{"formula": "bare (111)-oriented iridium surface", "case": "surface Ir atom (bonded to 9 Ir, and to C of the adsorbate; 0.2 Å above the adsorbate-free surface's top heavy atom) beside reacted COS (split into CO (on Ir) and S (on Ir)), surface concentration Γ = 0.98 nm⁻²", "xc": "r2SCAN+rVV10", "remark": "other products may be lower", "shortest bond length Ir-Ir [Å]": 2.70, "longest bond length Ir-Ir [Å]": 2.86, "bond length Ir-C (to the adsorbate) [Å]": 1.83}